Computed values

| formula | space group | method | cell volume per atom [Å³/atom] |
|---|---|---|---|
| SiSeS | #14 | r2SCAN+D4 | 25.3 |
| La2Ni2Cd | Cmmm | r2SCAN | 23.0 |
| Bi11In20AsSe48 | #22 | HSEsol | 27.7 |
| Hg4SeS3 | #31 | r2SCAN+rVV10 | 26.4 |
| MgHg3Se4 | #215 | r2SCAN+rVV10 | 28.2 |
| HfWO4 | #12 | r2SCAN+rVV10 | 11.4 |
| MgZr3N4 | I4/mmm | r2SCAN+rVV10 | 11.6 |
| Ge4TeSe3 | #31 | r2SCAN+rVV10 | 24.2 |